compound; space group; method; formation energy [eV per atom]
Pt2ZrSr; P4/mmm; r2SCAN; -0.99
Pu3Na4SbS8; R-3m; r2SCAN; -1.65
In2AgMg3; P4/mmm; r2SCAN; -0.14
C15H14F2O3S; P-1; r2SCAN+rVV10; -0.31